Within r2SCAN meta-GGA, Co2 Ir2 Mn3 Pt1 [Fmm2] (remark: not the ground state; doubtful: the cells may be in different spin or electronic states, so their differences needn't come from the stated change) is found to have an average DOS within approximately ±0.4 eV of the Fermi level of 0.715 states/eV per atom and a highest spin magnetic moment among all atomic sites of 3.830 μ_B.

S7 Te1 W3 Zr1 [P3m1] was studied in EV93, where its average DOS within approximately ±0.4 eV of the Fermi level equals 0.164 states/eV per atom.

Au1 Cu1 Li8 [I41/a] (+0.5% biaxial strain in the (001) plane) was studied in optPBE-vdW, where its average DOS within approximately ±0.4 eV of the Fermi level equals 0.374 states/eV per atom.

Within DFT (PBEsol), ordered La2Ni3AuSi0.5Ge3.5 [I-42m] (-1% biaxial strain in the (001) plane) is found to have an average DOS within approximately ±0.4 eV of the Fermi level of 0.555 states/eV per atom, an elastic strain energy of 1.869 meV/atom and an average in-plane normal stress (+ tensile, − compressive) of -1.591 GPa.

ordered NiGeTe0.5Se0.5 [P21] was studied in r2SCAN meta-GGA, where its average DOS within approximately ±0.4 eV of the Fermi level equals 0.292 states/eV per atom.

CaPb2Nb3O9 [P-3m1] was studied in mBEEF, where its average DOS within approximately ±0.4 eV of the Fermi level equals 0.350 states/eV per atom.

Within vdW-DF3-opt2, silver bismuth telluride [R-3m] (started as R-3m) is found to have an average DOS within approximately ±0.4 eV of the Fermi level of 0.253 states/eV per atom.

W3VS6Se2 [P3m1] was studied in DFT-LDA, where its average DOS within approximately ±0.4 eV of the Fermi level equals 0.191 states/eV per atom, its spin polarisation in the vicinity of the Fermi level equals -8.99 % and its highest spin magnetic moment among all atomic sites equals 0.588 μ_B.

Pd6 Sc1 Ta1 [Amm2] was studied in optPBE-vdW, where its average DOS within approximately ±0.4 eV of the Fermi level equals 0.561 states/eV per atom.

O4 Ru2 Yb1 [P2/m] was studied in DFT (PBEsol), where its average DOS within approximately ±0.4 eV of the Fermi level equals 0.627 states/eV per atom.

Within r2SCAN meta-GGA, As1 B2 N1 [Cm] is found to have an average DOS within approximately ±0.4 eV of the Fermi level of 0.139 states/eV per atom.

NpCu4Al8 [I4/mmm] was studied in r2SCAN meta-GGA, where its average DOS within approximately ±0.4 eV of the Fermi level equals 0.410 states/eV per atom, its spin polarisation in the vicinity of the Fermi level equals 44.10 % and its highest spin magnetic moment among all atomic sites equals 3.753 μ_B.

Within DFT-LDA, B6 Sc1 Ti2 [P6/mmm] (on the lattice of ScV2B6) is found to have an average DOS within approximately ±0.4 eV of the Fermi level of 0.189 states/eV per atom.

Within HSEsol, WCr10 [C2/m] (+0.5% biaxial strain in the (010) plane) is found to have an average DOS within approximately ±0.4 eV of the Fermi level of 0.446 states/eV per atom.

La2ScNi9 [R-3m] (on the lattice of La2YNi9) was studied in SOGGA, where its average DOS within approximately ±0.4 eV of the Fermi level equals 1.047 states/eV per atom.

Within DFT-LDA, In3 Sb6 Sc2 Y1 [P3m1] is found to have an average DOS within approximately ±0.4 eV of the Fermi level of 0.477 states/eV per atom.